DFT results

Compound & Case & Method & Remark & Result \\
\hline
fragmentation of gaseous Mo(O$_{2}$CH)$_{2}$ into Mo(O$_{2}$CH) and O$_{2}$CH⁻ upon electron capture & - & r2SCAN-D4//ωB97X-D3(BJ) & not checked against measurements & thermochemical threshold energy at 0 K 1.90 eV \\
hydroxylated MgO(111), with 13.1 bridging OH per nm² & surface Mg atom (bonded to 5 O, and to O of the adsorbate; 1.1 Å below the adsorbate-free surface's top heavy atom; one of 3 alike) beside the adsorbed product of the step OH* + MeSO3H → O3SMe* + H2O, coverage 1.09 per nm² & PBEsol ΔSCF on r2SCAN+rVV10 geometries & its lab check passed, but had no case like this; its calibration, in a metal, may not carry over; the product may have lower forms & core-level Mg 2p3/2 binding energy (from the vacuum level of the adsorbate-free surface, calibrated to one measured line) 51.62 eV \\
bare RuAl(110) & surface Ru atom (bonded to 6 Al and 4 Ru, and to 2 C and Co of the adsorbate; 0.2 Å above the adsorbate-free surface's top heavy atom) beside intact adsorbed Co(CO)3(NO), coverage 1.00 per nm² & PBEsol ΔSCF on r2SCAN+rVV10 geometries & its lab check passed, but had no case like this; its calibration, in a metal, may not carry over; at best metastable, as a reacted form is lower & core-level Ru 3d5/2 binding energy (from the Fermi level, calibrated to one measured line) 279.28 eV \\
homogeneous gas reaction in which Ga(C$_{2}$H$_{5}$)$_{3}$ and Al(CH$_{3}$)$_{3}$ swap ligands to yield Ga(C$_{2}$H$_{5}$)$_{2}$(CH$_{3}$) and Al(C$_{2}$H$_{5}$)(CH$_{3}$)$_{2}$ & - & CCSD(T)//ωB97X-D3(BJ) & not checked against measurements & reaction enthalpy at 298 K 4.4 kJ/mol \\
OH-terminated amorphous Al$_{2}$O$_{3}$ (7.2 OH nm⁻²) & reaction O-H* + GeCl4 → O-GeCl3* + HCl, at a gas pressure of 10 Pa, in a 1.11 nm² simulation cell & transition-state theory on r2SCAN+rVV10 & this method missed its lab check on sticking probabilities; one patch of a glass that a learned potential made; the slab has a lower form & log10 of the reverse rate constant in s⁻¹ (250 °C) 9.4; log10 of the reaction probability per collision (250 °C) 0.0 \\
wurtzite GaN & fluorine in an interstitial position, lowest-energy configuration for each charge state & DD-r2SCAN & not checked against measurements & transition level above valence band (+1/-1) 0.84 eV; pressure coefficient of the transition level's height above the valence band (+1/-1) -9 meV/GPa; pressure coefficient of the transition level's depth below the conduction band (+1/-1) 47 meV/GPa \\
gas-phase reaction Ga(NMe2)(OH)2 → Ga(OH)2 + NMe2 & - & a collision-limit estimate on CCSD(T)//PBE0-D3(BJ) & not checked against measurements & log10 of an upper bound on the high-pressure rate constant in s⁻¹ (200 °C) -15.9; log10 of an upper bound on the high-pressure rate constant in s⁻¹ (300 °C) -9.8; log10 of an upper bound on the high-pressure rate constant in s⁻¹ (400 °C) -5.6 \\
gaseous MoCl2Br⁻ & quintet, anion of: bromodichloromolybdenum & ωB97X-D3(BJ) & - & highest Hirshfeld spin population on one Cl atom 0.15; Hirshfeld spin population on the Br atom 0.14 \\